Calculated properties

| crystal | space group | functional | mean ε2 over 800–2500 nm (interband only, no Drude term) |
|---|---|---|---|
| Y4Ga5Si2 | P2/m | DFT-r2SCAN | 33 |
| Y2Ni5Cu5 | Pmmm | DFT-r2SCAN | 52 |
| Ir2Ta5Ti | P-4m2 | DFT-r2SCAN | 49 |
| Ca2InSn | P21/m | DFT-r2SCAN | 8.7 |
| MgAg2Au9 | P4/mmm | DFT-r2SCAN | 20 |
| NpPo | R-3m | r²SCAN+rVV10 | 21 |
| MoNb4Ge3 | I4/mcm | DFT-r2SCAN | 40 |
| InZnMg2 | P4/mmm | DFT-r2SCAN | 21 |
| PtRhLa | P-6m2 | DFT-r2SCAN | 24 |
| Ga8Ag3Er3 | Immm | DFT-r2SCAN | 39 |
| TiMoC2 | R3m | DFT-r2SCAN | 6.9 |
| Ni4SrC2 | Cmmm | DFT-r2SCAN | 35 |
| IrYGe | Pnma | DFT-r2SCAN | 22 |
| LaZnSn | P-6m2 | DFT-r2SCAN | 22 |
| Mg3AmP3 | P63/mmc | DFT-r2SCAN | 4.8 |
| Ti2Rh2Zn | Immm | DFT-r2SCAN | 38 |
| SrZrPd2Sb2 | P-3m1 | DFT-r2SCAN | 9.0 |
| NiBa2C2 | P-3m1 | DFT-r2SCAN | 6.0 |
| V8Ta3Ti | P3m1 | DFT-r2SCAN | 51 |
| BiHf2P | P63/mmc | DFT-r2SCAN | 35 |
| FeDy6Te2 | P-62m | r²SCAN+rVV10 | 36 |
| AlAuCu4 | C2/m | DFT-r2SCAN | 24 |
| InPtTb | P-62m | DFT-r2SCAN | 23 |
| Pt2ScSr | R-3m | DFT-r2SCAN | 24 |
| NbZr2Ge | P4/mmm | DFT-r2SCAN | 39 |
| Ti2ON | P4/mmm | DFT-r2SCAN | 29 |
| RhTiSrP2 | I-4m2 | DFT-r2SCAN | 17 |
| Sr2In7Sn | P-4m2 | DFT-r2SCAN | 28 |
| RhLa4Se3 | Cmmm | r²SCAN+rVV10 | 13 |
| CuPt4Y2Sb3 | P-4m2 | DFT-r2SCAN | 32 |
| CaPtAuSb2 | P21/m | DFT-r2SCAN | 35 |
| HfNbSi | P4/nmm | DFT-r2SCAN | 34 |